{"formula": "chlorine loss from adsorbed SiClI3 (SiClI3* → SiI3* + Cl*) on the Mo/Si-terminated (110) slab of tetragonal MoSi2", "xc": "harmonic transition-state theory on rev-vdW-DF2", "remark": "this method missed its lab check on barriers", "log10 of the rate constant of the forward reaction in s⁻¹ at 200 °C": 7.0, "log10 of the rate constant of the forward reaction in s⁻¹ at 300 °C": 7.9, "log10 of the rate constant of the forward reaction in s⁻¹ at 400 °C": 8.6, "log10 of the site-normalized backward rate constant in s⁻¹ at unit coverages, 300 °C": 2.9, "common logarithm of the reaction probability per molecule striking the surface from the gas at 300 °C": 0.0}
{"formula": "clean InP (110) facet", "case": "neutral Sb atom on P's site, 1.47 nm² supercell", "xc": "r2SCAN+rVV10", "q(Sb) from Bader partitioning, first atomic layer [e]": -0.39, "q_Bader(Sb), second atomic layer [e]": -0.57, "Bader atomic charge of Sb in layer 3 [e]": -0.61, "q_Bader(Sb), fourth atomic layer [e]": -0.58, "Bader charge of Sb in the sixth atomic layer [e]": -0.59}
{"formula": "wurtzite GaN", "sg": "P63mc", "case": "Mg on Ga's site next to Mn on Ga's site, charge +1, spin 1, about Cs symmetry, nucleus: Ga with 4 N at 1.92 to 2.03 Å, 3.2 Å from the atom with the most spin, mean of 2 alike", "xc": "DFT-HSE06", "remark": "the isotropic part lacks core polarization", "⁶⁹Ga isotropic hyperfine coupling [MHz]": 26.3, "b(⁶⁹Ga) (axial hf term, A∥ = a + 2b) [MHz]": 1.83}
{"formula": "α-quartz SiO2(0001) surface with a coverage of 9.7 F per nm²", "case": "etch step (*O)SiF3 + Cl2(g) → *OCl + SiClF3(g) (Cl2 breaking the last Si-O back bond; once the site has reacted with 1 HF), 1.44 nm² supercell", "xc": "r2SCAN+rVV10", "remark": "not checked against measurements", "reactant adsorption energy before reaction (negative means binding) [eV]": -0.24, "ΔEr from isolated reactants to desorbed products [eV]": 1.51, "reaction energy from the separated reactants to the adsorbed products, before desorption [eV]": 1.25, "energy to desorb the gaseous product [eV]": 0.26}
{"formula": "reaction 6 Mo2N(s) + (CH3)2NNH2(g) → 2 Mo2C(s) + 8 MoN(s) + 4 H2(g)", "xc": "RPBE//rev-vdW-DF2", "remark": "not checked against measurements", "electronic reaction energy ΔEr [eV]": -1.44, "free energy of reaction, ΔGr, at 200 °C and a partial pressure of 1 bar for each gas [eV]": -3.46, "free energy of reaction, ΔGr, at 300 °C and a partial pressure of 1 bar for each gas [eV]": -3.69, "free energy of reaction, ΔGr, at 400 °C and a partial pressure of 1 bar for each gas [eV]": -3.93}
{"formula": "clean C54 TiSi2(001) surface", "case": "Zr atom (bonded to 4 N, and to Si of the surface) of intact adsorbed Zr(NMe2)4, 0.64 nm⁻² coverage", "xc": "PBEsol ΔSCF on r2SCAN+rVV10 geometries", "remark": "not checked against measurements; the thin slab distorts; the surface is metastable, as it has a lower form; a bond of the surface opens; less sure for a transition metal in a compound", "core-level Zr 3d5/2 binding-energy shift (relative to Zr bonded to 4 N in gaseous Zr(NMe2)4, after adding the adsorbate-free surface's work function) [eV]": -0.80}
{"formula": "Si2H6* → SiH3SiH2* + H* on NiSi(111) (Ni/Si-terminated) with 1.3 nm⁻² of preadsorbed N,N'-diisopropylacetamidinate", "case": "1.54 nm² cell, iPr-amd: N,N'-diisopropylacetamidinate", "xc": "harmonic transition-state theory on RPBE//rev-vdW-DF2", "remark": "the layer rearranges into a higher form than its reference, and a lower one may exist; the barrier may be far too high, as the top wasn't joined to the reactant; any barrier to entering the layer is left out; no saddle, as the path falls straight to the products", "decadic logarithm of the reactive sticking coefficient at 300 °C in the absence of blocking by the layer": -12.3}
{"formula": "lithium grain-boundary diffusion along the CSL Σ5 (310)[001] symmetric tilt boundary in face-centred cubic rhodium", "xc": "DFT-PBEsol", "remark": "the same calculation in r2SCAN missed its lab check; may depend on the cell's width", "total activation energy for diffusion along [001] [eV]": 2.02, "total activation energy for diffusion along [1-30] [eV]": 1.60, "activation energy in the easiest direction minus the bulk value [eV]": -2.18, "ΔQ + E_seg for the direction of lowest activation energy, with ΔQ = Qgb − Q_bulk [eV]": -2.52}
{"formula": "fluorinated MgO(111), 13.1/nm² bridging F, 4.4/nm² adsorbed HF", "case": "reaction HF(g) → HF(surface, split or whole), 0.92 nm² supercell", "xc": "r2SCAN+rVV10", "remark": "not checked against measurements; a rebuilt layer, which a real surface needn't reach", "average reaction energy from zero to this coverage [eV]": -1.03, "mean reaction energy between 2.2 nm⁻² and this coverage [eV]": -1.77}
{"formula": "short-circuited Mo(110)/Hf0.5Zr0.5O2(001)/Mo(110) capacitor with a polar Pca2_1 film", "case": "8 cation layers, ordered alloy, bcc Mo lattice-matched to the film, abrupt monodomain, P measured from cubic fluorite, top interface fully Ta-substituted in its outermost cation plane plus an extra 1/2 O per outermost cation, polarization directed away from the top interface", "xc": "LDA on r2SCAN+rVV10 geometries", "remark": "not checked against measurements", "Δ(E_CBM − EF) at the top interface relative to the stoichiometric termination [eV]": 0.54}
{"formula": "H_i in the interfacial region of Si2N2O on Si(001)", "case": "interface 1, 1.0 Å into the Si, coordinated by 1 Si in charge state +1 and 1 Si in charge state -1, Fermi level at the valence-band maximum of Si, relative to the H2 molecule", "xc": "DFT-HSE06", "remark": "one site in one model; not checked against measurements", "formation energy for a defect charge of 0 [eV]": 1.26}
{"formula": "3C-SiC", "sg": "F-43m", "case": "Be on Si's site, 3C polytype, charge -1, spin 1/2, about C3v symmetry, nucleus: Be with 3 C at 1.82 to 1.83 Å, part of the defect, 2.3 Å from the atom with the most spin", "xc": "DFT-HSE06", "⁹Be hyperfine eigenvalue with the smallest magnitude [MHz]": -0.16, "intermediate-magnitude principal ⁹Be hyperfine value [MHz]": 4.10, "principal hyperfine value of Be-9, largest in magnitude [MHz]": 4.10}
{"formula": "Al on S's site in free-standing monolayer 1T-HfS2", "xc": "dielectric-dependent range-separated hybrid r2SCAN", "remark": "such values missed their lab check", "(2+/+) charge transition level above the VBM [eV]": 1.95, "(2+/+) charge transition level below the CBM [eV]": 1.11, "defect level ε(+2/+1) with respect to the vacuum level [eV]": -5.55}
{"formula": "a-InGaZnO (In:Ga:Zn = 2:1:2)", "case": "Ga atom (bonded to 5 O; to 4 O without the defect; 3.50 Å from the defect) at an O vacancy (charge 0; the missing O was bonded to 1 In, 1 Ga and 1 Zn; nearest metals Ga at 1.6 Å, In at 1.6 Å, Zn at 2.0 Å, In at 3.3 Å and Zn at 3.4 Å)", "xc": "DFT-r2SCAN", "remark": "not checked against measurements; a learned potential made the glass; with the core hole its sign may differ", "initial-state gallium 1s core-electron binding energy minus its mean value in the film without defects [eV]": 0.06, "Ga 1s binding energy shift in the initial-state approximation, relative to the same atom without the defect [eV]": -0.26}
{"formula": "C-type La2O3", "case": "substitutional In impurity at the La site (In(La)), site 8a, first coordination shell 6 × O, average site–O distance 2.45 Å", "xc": "DD-RSH-CAM", "minimum stable charge q_min [e]": -2}
{"formula": "substitutional Mn on the Al site at the 180° domain wall lying in the (11-20) plane of wurtzite AlN", "case": "armchair domain wall, defect charge -1, wall area per defect 107 Å², moving as a flat plane", "xc": "HSE06 on r2SCAN+rVV10 geometries", "remark": "not checked against measurements", "barrier to domain-wall motion in the defect-free reference, same wall area [eV]": 2.017}
{"formula": "P21/c Hf0.5Zr0.5O2 with 6.25% of the cations replaced by La and 6.25% by P", "case": "no applied stress, one SQS realization with cell contents Hf14Zr14La2P2O64", "xc": "DFT-r2SCAN", "remark": "not checked against measurements; the polar phase is strongly distorted; a more distorted form of the stress-free polar phase is lower", "E − E_Pca2_1 [meV per formula unit]": -75.0}
{"formula": "HfZrO4", "sg": "Pc", "case": "Ta on Hf's site next to Y on Hf's site, polar orthorhombic phase, Hf and Zr in alternate (001) planes, charge +1, spin 1/2, about C1 symmetry, nucleus: Y with 7 O at 2.15 to 2.42 Å, part of the defect, 4.64 Å from the atom with the most spin", "xc": "PBEsol on HSE06 geometries", "remark": "a lower, rearranged state exists; the isotropic part lacks core polarization", "isotropic HFCC of ⁸⁹Y [MHz]": -1.40, "anisotropic ⁸⁹Y hyperfine parameter b (A∥ = a + 2b) [MHz]": -1.64}
{"formula": "bare Cu(100)", "case": "ordered monolayer of the alkyne C8H6 (R-C≡CH → RCC* + ½ H2, R = phenyl), 4.51 molecules per nm², 2 per cell", "xc": "rev-vdW-DF2", "avg. no. of bonds to substrate [per molecule]": 5.5, "average C(molecule)–Cu(surface) bond distance [Å]": 2.11}
{"formula": "heavily doped InSb (F-43m) with 6.25% substitution of In by Be ([Be] = 9.0×10²⁰ cm⁻³)", "case": "regular array of uncharged dopant atoms, r2SCAN+rVV10-optimized cell of the undoped host, spin-orbit effects omitted", "xc": "TASK on r2SCAN geometries", "remark": "not checked against measurements", "impurity scattering potential for holes (rms matrix element times cell volume) at q = 0.68 Å⁻¹ and 0.27 eV from the valence band edge [eV Å³]": 5}
{"formula": "amorphous indium tungsten oxide (In:W = 14:1 in atomic ratio) with interstitial hydrogen", "case": "sample #4, 156 atoms", "xc": "DFT-HSE06", "remark": "a learned potential made the glass; not checked against measurements; the RPA puts such levels lower in energy", "thermodynamic transition level (+1/-1) below EC (most favorable site per charge state, only hydride configurations at q = -1) [eV]": -1.17}
{"formula": "tetragonal BaO3Ti", "sg": "No. 99", "case": "tetragonal perovskite, sheared along [101] on the (010) plane, otherwise stress-free", "xc": "DFT-r2SCAN", "remark": "in r2SCAN the structure is unstable, or nearly so, even before it's strained; the structure may change to another form before the highest stress", "normal strain εn across the shear plane at γ = 1.92% [%]": 1.8, "normal strain εn across the shear plane at γ = 2.4% [%]": 1.9, "normal strain εn across the shear plane at γ = 3.5% [%]": 2.3, "normal strain εn across the shear plane at γ = 7% [%]": 3.9, "normal strain εn across the shear plane at γ = 10.5% [%]": 6.5, "normal strain εn across the shear plane at γ = 14% [%]": 10.6}
{"formula": "the aqueous cleavage of the Si-N bond of Si(NH2)F2-NH2 (a cluster model of silicon nitride) by water (helped by H3PO4)", "case": "3 further explicit waters, etchant at 1 mol/L, associative path", "xc": "ωB97M-V/SMD//B3LYP-D4", "remark": "this method missed its lab check", "Gibbs free energy of the first intermediate (adduct) relative to the separated reactants at 25 °C [kJ/mol]": -29.3}
{"formula": "an extra Ni atom in amorphous ZrSiO4", "case": "charge +2, mean over cells", "xc": "DFT-r2SCAN", "remark": "a learned potential made the glass", "Bader charge on the nickel (Ni) atom before migration [e]": 1.31, "total magnetic moment in the initial state of migration [μ_B]": 2, "nearest-neighbor distance of Ni in the initial state of migration [Å]": 1.89, "strain energy of the glass in the initial state of migration [eV]": 2.25}